DFT-r2SCAN run on cubic tungsten (Pm-3n), He_i, p(He) = 1 bar, compound formation neglected (remark: not checked against measurements) finished: common logarithm of the equilibrium He-to-host atom ratio in solid solution at 100 °C = -83.9, common logarithm of the equilibrium He-to-host atom ratio in solid solution at 400 °C = -49.0, common logarithm of the equilibrium He-to-host atom ratio in solid solution at 800 °C = -32.8